DFT results

[DFT (r2SCAN)] tetragonal Pd3Sn (space group I4/mmm), in the Ni3Sn lattice: resistivity at 300 K = 2.3 μΩ cm
[SevenNet-l3i5 (machine-learned potential)] stannite Cu2ZnGeSe4 (space group I-42m): formation energy = -0.37 eV/atom
[MACE-MPA-0+D3(BJ) (machine-learned potential)] Sr2ZrTiO6 (space group C2/m), +1.6% biaxial strain in the (001) plane: volume = 13.3 Å³/atom
[DFT (PBEsol)] InAl5As3P3 (space group P3m1): formation energy = -0.44 eV/atom
[DFT-LDA] CoNi2Ga3 (space group P4/mmm): volume = 11.4 Å³/atom
[r2SCAN+SOC] tetragonal Ag2RhTi (space group I4/mmm), 4.5 GPa: density of states within about 0.2 eV of the Fermi level = 0.411 states/eV per atom
[hybrid DFT (HSE06)] orthorhombic AgInSb (space group Fmmm): calculated band gap = 0.00 eV
[DFT-LDA] diamond-cubic germanium: density of states within about 0.2 eV of the Fermi level = 0.017 states/eV per atom